First-principles data

Ga2Ge2Te7 (C2/m)
functional: PET-OMAD-S (machine-learned potential)
cell volume per atom: 37 Å3/atom